(100) LiF, ligand transfer F* + SiHCl3 → Cl* + SiHFCl2, which hands Cl to a top Li atom (originally bonded to 5 F), periodic surface cell, 1.18 nm² in area by rev-vdW-DF2//r²SCAN+rVV10 (remark: r2SCAN+rVV10 missed its lab check on barriers; the saddle may be that of another motion) → reaction barrier with respect to the adsorbed reactant 0.82 eV, relative energy of the transition state, with the separated reactants as zero 0.54 eV, reverse activation barrier relative to the adsorbed products 0.97 eV, highest overall barrier between any state and a later state, with the desorption step counted 0.82 eV
monoclinic ZrO2 (space group P21/c), pair made of substitutional silicon on the zirconium site and an oxygen interstitial, charge -1, spin 1/2, about C1 symmetry, nucleus: O with 3 Zr at 2.09 to 2.15 Å, 2.66 Å from the atom with the most spin by DD-PBE0 on HSE06 geometries (remark: this charge is never the stable one) → isotropic part of the ¹⁷O hyperfine tensor -6.40 MHz, A_dip(¹⁷O) (A∥ = A_iso + 2A_dip) -2.41 MHz, oxygen-17 quadrupole coupling constant (QCC) 1.00 MHz, spin density integrated over the atom's Voronoi cell 0.013 electrons
the gas-phase abstraction Zr(N(CH3)2)4 + CH3 → Zr(CH3NCH2)(N(CH3)2)3 + CH4 by transition-state theory with Eckart tunneling on ωB97M-V//ωB97X-D3(BJ) (remark: not checked against measurements) → log10 rate constant (cm3 molecule-1 s-1, 100 °C, high-P limit) -17.0, log10 rate constant (cm3 molecule-1 s-1, 200 °C, high-P limit) -16.1, log10 rate constant (cm3 molecule-1 s-1, 300 °C, high-P limit) -15.5, log10 rate constant (cm3 molecule-1 s-1, 400 °C, high-P limit) -15.1
4H-SiC (space group P63mc), pair made of a carbon-on-silicon antisite and substitutional sulfur on the carbon site, 4H polytype, charge +1, spin 1/2, on the hexagonal site of C and the quasi-cubic site of Si, about Cs symmetry, nucleus: Si with 4 C at 1.87 to 1.89 Å, 2.61 Å from the atom with the most spin, mean of 2 alike by PBEsol on HSE06 geometries → spin density integrated over the atom's Voronoi cell 0.036 electrons
WO3 (space group P21/c), palladium in an interstitial position by r²SCAN with HSE06 band edges (remark: not converged with the cell's size; a lower state may be missing; a charge may not be stable; less sure for a partly filled d or f shell; the host's gap is unsure) → (+/0) thermodynamic transition level above the valence band edge 3.02 eV, (+/0) thermodynamic transition level below the conduction band edge 0.09 eV
Ir in place of one Rh atom 1.8 Å below the Rh(100) surface by BEEF-vdW on rescaled rev-vdW-DF2 geometries (remark: the same calculation in rev-vdW-DF2 missed its lab check on pure metals) → formation energy of substitutional Ir on the Rh site (referenced to the elemental solids) -0.08 eV, E_segr from a like site at 3.7 Å depth to this site (negative if exothermic) -0.03 eV
GaN with Si3N4 films on its polar faces, N atom (bonded to 2 Si at 1.74 to 1.75 Å and 1 Ga at 1.97 Å; 0.0 Å from the defect's centre; 1.3 Å into the amorphous Si3N4 from the interface at the Ga face (0001) of GaN) at an N dangling bond (backed by two Si and one Ga) (charge 0; spin moment 1 μB; 1.3 Å into the amorphous Si3N4 from the interface at the Ga face (0001) of GaN) in a stack by HSE06 (remark: one small model of the interface; the carrier is trapped on other atoms nearby) → q_IAO(N) in the ground state -1.00 e
hydroxylated α-Al2O3(0001) (15.3 bridging OH/nm²), O atom (in C6H14O3V; bonded to V; accepting an H bond from O) of the adsorbed product of the step O-H* + VO(OiPr)3 → O-VO(OiPr)2* + iPrOH, surface coverage 0.73 nm⁻² by r²SCAN on r²SCAN+rVV10 geometries (remark: the product may have lower forms; less sure, as electrons probably drifted into a level that the hole pulls down) → QTAIM charge of O in the presence of the core hole, including the hole's charge -0.54 e, core-hole-induced increase in the adsorbate's Bader electron count (overestimates CT) 0.33